Simulation summary

| Crystal | Space group | System | Theory | Remark | Result |
|---|---|---|---|---|---|
| alpha-Zr | P63/mmc, No. 194 | - | PBEsol | - | density of states within about 0.2 eV of the Fermi level 1.013 states/eV per atom |
| (11-20) PbSnSb2 surface | P-6m2, No. 187 | 5.1 Å film | PBE | doubtful | density of states within about 0.2 eV of the Fermi level 0.684 states/eV per atom |
| Y2ClF | R3m | - | PBEsol | - | density of states within about 0.2 eV of the Fermi level 1.697 states/eV per atom; mean Fermi velocity 1.258 10⁵ m/s |
| Ni2GeSi | P21/m | (010) surface, 5.1 Å film | PBE | - | density of states within about 0.2 eV of the Fermi level 0.505 states/eV per atom |
| NaHg2 | P6/mmm, No. 191 | - | r²SCAN | - | density of states within about 0.2 eV of the Fermi level 0.337 states/eV per atom; mean Fermi velocity 9.452 10⁵ m/s |
| (100) TiTaGe2Si2 surface | C2, No. 5 | 4.2 Å film | PBEsol | - | density of states within about 0.2 eV of the Fermi level 0.484 states/eV per atom |
| (010) Zr3MoC4 surface | C2/m, No. 12 | 6.5 Å film | r2SCAN+rVV10 | - | density of states within about 0.2 eV of the Fermi level 0.338 states/eV per atom |
| SrIn2Al2 | Imm2 | (100) surface, 7.1 Å film | r2SCAN+rVV10 | - | density of states within about 0.2 eV of the Fermi level 0.547 states/eV per atom |